Q: What does HSE06-D3(BJ)//r2SCAN+rVV10 with a ωB97M-V cluster correction give for the etch step (*Ge)SiF3 → *GeF + SiF2(g) (SiF2 leaving; once the site has reacted with 2 F2; Ge in place of three of the site's Si neighbours) on (2×1) Si(100) with F on every dimer atom, one each (surface unit cell of 1.18 nm²) (remark: r2SCAN+rVV10 missed its lab check on desorption)?
A: The reaction energy (to the separated products) is 3.18 eV and the desorption energy of the gaseous product is 0.57 eV.

Task: estimate the HSE06 result for interstitial H next to interstitial N in 4H-SiC (space group P63mc) (4H polytype, charge +1, spin 1/2, about Cs symmetry, nucleus: C with 4 Si at 1.84 to 1.91 Å, 2.7 Å from the atom with the most spin, mean of 2 alike).
Answer: principal ¹³C hyperfine value (smallest in size) 11.8 MHz, principal ¹³C hyperfine value (middle in size) 11.9 MHz, principal ¹³C hyperfine value (largest in size) 21.5 MHz and core-polarization part of the isotropic ¹³C hyperfine coupling -2.95 MHz

Q: What does transition-state theory on rev-vdW-DF2//r2SCAN+rVV10 give for the reaction Hf(NMe2)4 → Hf(NMe2)3* + NMe2* (Hf(NMe2)4 = tetrakis(dimethylamido)hafnium) at a full inhibitor layer of pyrrole (bound by pyrrole → C4H4N* + ½ H2; 4.0 per nm²) on clean copper (111) surface (at a gas pressure of 10 Pa, in a 1.48 nm² simulation cell) (remark: not checked against measurements; the inhibitors move aside, over an unknown barrier; with estimated vibrations)?
A: The log10 of the rate constant of the reaction from the adsorbed state in s⁻¹ (250 °C) is 0.3.

Q: What does PBEsol ΔSCF on r2SCAN+rVV10 geometries give for a Hf atom (bonded to 4 N) of gaseous tetrakis(dimethylamido)hafnium (Hf(NMe2)4) (in the isolated-molecule limit) (remark: its lab check passed, but lacked some of these elements; less sure for a transition metal in a compound)?
A: The core-level Hf 4f7/2 binding-energy shift (relative to Hf bonded to 4 Cl in gaseous HfCl4) is -3.97 eV.

Task: estimate the r2SCAN+rVV10 result for C-doped t-HfO₂ (P42/nmc, 6.25% C on cation sites) (fully relaxed, single Hf₃₀C₂O₆₄ SQS) (remark: the tetragonal cell is distorted, and is tetragonal only on average; the cell is held, and may deform if free).
Answer: mean Born effective charge of C 2.66 e, mean Born effective charge of Hf 5.22 e and mean Born effective charge of O -2.53 e

Task: estimate the B2GP-PLYP-D3(BJ)//ωB97X-D3(BJ) result for the gas-phase dissociative electron attachment e⁻ + Ta(O)Me → TaO + CH3⁻ (remark: not checked against measurements).
Answer: thermochemical threshold energy at 0 K 2.59 eV

Q: What does r2SCAN-D4//ωB97X-D3(BJ) give for the gas-phase ion-pair formation e⁻ + c-C5F8 → C5F7⁺ (SMILES F[C]1C(F)=C(F)C(F)(F)C1(F)F) + F⁻ + e⁻ (parent molecule: octafluorocyclopentene) (remark: not checked against measurements)?
A: The thermochemical threshold energy at 0 K is 9.65 eV.

Task: estimate the PBE0-D3(BJ) result for the gas-phase reaction Al(C2H5)2F → Al(C2H5)2 + F (remark: not checked against measurements).
Answer: reaction enthalpy at 298 K 641.4 kJ/mol and reaction entropy at 298 K and 1 bar 130 J/(mol K)